DFT results

* monoclinic InBa<sub>2</sub>N (Pm, #6), no spin: r2SCAN+rVV10 volumetric mass density 5.52 g cm⁻³, cohesive energy per atom 3.59 eV per atom, electronic DOS g(E<sub>F</sub>) 0.303 per eV per atom
* monoclinic AlNa<sub>3</sub>Te<sub>3</sub> (C2/c, #15): r2SCAN+rVV10 volumetric mass density 3.52 g cm⁻³, energy above the convex hull of competing phases 13 meV atom⁻¹, cohesive energy per atom 3.04 eV per atom
* monoclinic Cr<sub>3</sub>Li<sub>5</sub>O<sub>7</sub> (P2<sub>1</sub>/m, #11): r²SCAN volumetric mass density 3.94 g cm⁻³, energy above the convex hull of competing phases 22 meV atom⁻¹, cohesive energy per atom 4.87 eV per atom
* tetragonal TlH<sub>4</sub>F<sub>5</sub> (I4<sub>1</sub>/a, #88): r2SCAN+rVV10 volumetric mass density 3.90 g cm⁻³, energy above the convex hull of competing phases 5 meV atom⁻¹, cohesive energy per atom 3.37 eV per atom
* orthorhombic Bi<sub>2</sub>CaKO<sub>6</sub> (Pmc2<sub>1</sub>, #26): GGA-PBEsol volumetric mass density 6.81 g cm⁻³, electronic DOS g(E<sub>F</sub>) 0.14 per eV per atom
* hexagonal Nb<sub>3</sub>TiS<sub>6</sub> (P6<sub>3</sub>22, #182): LDA volumetric mass density 5.06 g cm⁻³, electronic DOS g(E<sub>F</sub>) 0.41 per eV per atom
* NaHoCl4 (P2/c): r2SCAN+rVV10 volumetric mass density 3.48 g cm⁻³, energy above the convex hull of competing phases 6 meV atom⁻¹
* tetragonal Pt<sub>3</sub>La (I4<sub>1</sub>/amd, #141): r²SCAN volumetric mass density 14.10 g cm⁻³, energy above the convex hull of competing phases -5 meV atom⁻¹, cohesive energy per atom 6.27 eV per atom, electronic DOS g(E<sub>F</sub>) 0.63 per eV per atom
* orthorhombic SrO<sub>2</sub> (Immm, #71): r²SCAN volumetric mass density 4.35 g cm⁻³, energy above the convex hull of competing phases 23 meV atom⁻¹, cohesive energy per atom 4.57 eV per atom [expt.: SrO2 (I4/mmm): density = 4.78 g/cm³]
* CuAl2-type In<sub>2</sub>Ag: GGA-PBE volumetric mass density 8.00 g cm⁻³, energy above the convex hull of competing phases -18 meV atom⁻¹, cohesive energy per atom 2.42 eV per atom, electronic DOS g(E<sub>F</sub>) 0.41 per eV per atom
* monoclinic LuNaO<sub>2</sub> (C2/m, #12): r²SCAN volumetric mass density 7.47 g cm⁻³, energy above the convex hull of competing phases -140 meV atom⁻¹, cohesive energy per atom 5.83 eV per atom
* bcc Fe (Im-3m): r²SCAN volumetric mass density 7.88 g cm⁻³, energy above the convex hull of competing phases 0 meV atom⁻¹, cohesive energy per atom 4.66 eV per atom, electronic DOS g(E<sub>F</sub>) 0.73 per eV per atom [expt.: density = 7.9 g/cm³ (bcc, 298 K), cohesive energy = 416.3 kJ/mol (enthalpy of atomization)]